| Crystal | Space group | Functional | Remark | Formation energy [eV per atom] |
|---|---|---|---|---|
| InOs2Ta | Fm-3m | DFT-HSE06 | - | -0.24 |
| Hf2Se8SnTi | C2/m | HSE06+D3(BJ) | - | -1.16 |
| Ag3Hg2 | C2/m | vdW-DF-cx | - | -0.21 |
| B2BaIrRh | I-4m2 | DFT (LDA) | - | -0.56 |
| Cs2ScAlTe4 | C2 | AM05 | - | -0.98 |
| AlBNP | Pmm2 | MS-B86bl | - | -0.30 |
| In4AsSb3 | Amm2 | DFT-PBEsol | - | -0.09 |
| Ni7Pt | Fm-3m | DFT-PBEsol | - | -0.02 |
| Fe4HfPd | F-43m | DFT-r2SCAN | - | -0.18 |
| AgCaPdSi2 | I-4m2 | DFT-HSE06 | doubtful: it includes the strain energy of another functional's geometry | -0.53 |
| AuCa2N | R3m | DFT (LDA) | - | -1.09 |
| Al2CHf4N | P-3m1 | r²SCAN+rVV10 | doubtful: it includes the strain energy of another functional's geometry | -1.03 |